Simulation summary

crystal & symmetry & theory & remark & energy of mixing ΔE$_{mix}$ (reference states: Cs$_2$In$_3$ and K$_2$In$_3$, both in space group I4/mmm) [meV/atom] \\
\hline
Cs$_3$KIn$_6$ & I-4m2, No. 119 & PET-OMat-S (machine-learned potential) & doubtful: the cell and its end members may not have kept one structure & 1.538 \\